DFT results

formula & space group & functional & electronic density of states near the Fermi level (within about 0.2 eV) [states/eV per atom] & average Fermi velocity [10⁵ m/s] \\
\hline
TiHf$_{2}$Al & #123 & GGA-PBEsol & 1.070 & 3.293 \\